Computed values

At the r²SCAN+D3(BJ)-ATM level, Hf5ZrGa2O2 (Amm2) shows a density of states within about 0.2 eV of the Fermi level of 0.453 states/eV per atom.